Task: estimate the HSE06 result for Na substituting for Al (NaAl) in ordered Ga0.125Al0.875N (space group #8) (ordered alloy, Wyckoff position 2a, coordinated by 4 N at an average distance of 1.90 Å) (remark: this charge state isn't settled).
Answer: closest sodium–nitrogen distance, charge state +1 2.19 Å, Na dopant offset from the lattice site at q = +1 0.09 Å, closest sodium–nitrogen distance, charge state -1 2.17 Å, Na dopant offset from the lattice site at q = -1 0.04 Å, closest sodium–nitrogen distance, charge state -2 2.17 Å and Na dopant offset from the lattice site at q = -2 0.01 Å

Task: estimate the HSE06 result for interstitial Na (Na_i) in GaN (gallium mononitride).
Answer: closest sodium–nitrogen distance, charge state +1 2.12 Å

Q: What does DD-RSH-CAM give for Na substituting for In (NaIn) in ordered In0.125Al0.875N (space group #8) (chemically ordered alloy) (remark: this charge state isn't settled)?
A: The closest sodium–nitrogen distance, charge state +4 is 2.30 Å, the Na dopant offset from the lattice site at q = +4 is 1.35 Å, the closest sodium–nitrogen distance, charge state +2 is 2.08 Å, the Na dopant offset from the lattice site at q = +2 is 0.32 Å, the closest sodium–nitrogen distance, charge state -1 is 2.14 Å and the Na dopant offset from the lattice site at q = -1 is 0.03 Å.

Task: estimate the r2SCAN result for interstitial Na (Na_i) in Al7BN8 (space group #8) (chemically ordered alloy).
Answer: closest sodium–nitrogen distance, charge state +1 2.02 Å and closest sodium–boron distance, charge state 0 2.00 Å

Task: estimate the r2SCAN result for Na substituting for Y (NaY) in YAl3N4 (space group #8) (chemically ordered alloy) (remark: this charge state isn't settled).
Answer: closest sodium–nitrogen distance, charge state +2 2.09 Å, Na dopant offset from the lattice site at q = +2 0.48 Å, closest sodium–nitrogen distance, charge state +1 2.09 Å and Na dopant offset from the lattice site at q = +1 0.51 Å

Task: estimate the DD-RSH-CAM result for Na on Si's site in alpha-Si3N4 (space group P31c) (on the 6c site with 4 N neighbours at a mean 1.74 Å) (remark: this charge state isn't settled).
Answer: closest sodium–nitrogen distance, charge state +3 2.32 Å, Na dopant offset from the lattice site at q = +3 2.79 Å, closest sodium–nitrogen distance, charge state 0 2.27 Å, Na dopant offset from the lattice site at q = 0 2.08 Å, closest sodium–nitrogen distance, charge state -1 2.23 Å and Na dopant offset from the lattice site at q = -1 1.92 Å

Q: What does HSE06 give for Na substituting for Al (NaAl) in ordered Sc0.125Al0.875N (space group #8) (ordered alloy, Wyckoff position 2a, coordinated by 4 N at an average distance of 1.91 Å) (remark: this charge state isn't settled)?
A: The closest sodium–nitrogen distance, charge state +4 is 2.21 Å, the Na dopant offset from the lattice site at q = +4 is 2.03 Å, the closest sodium–nitrogen distance, charge state -1 is 2.18 Å, the Na dopant offset from the lattice site at q = -1 is 0.08 Å, the closest sodium–nitrogen distance, charge state -2 is 2.19 Å and the Na dopant offset from the lattice site at q = -2 is 0.05 Å.

Task: estimate the HSE06 result for Na on B's site in free-standing monolayer h-BN (remark: such sites, shapes and spins missed their lab check).
Answer: nearest-neighbor distance of the Na atom (to N) in the -1 charge state 2.17 Å, Bader (QTAIM) charge of the Na atom, q = -1 0.87 e, total spin magnetization for charge state -2 0.0 μ_B, nearest-neighbor distance of the Na atom (to N) in the -2 charge state 2.17 Å and Bader (QTAIM) charge of the Na atom, q = -2 0.85 e